Simulation summary

GGA-PBEsol gives ordered Sc₀.₅In₀.₅N (#59) a mean electron effective mass of 0.87 electron masses.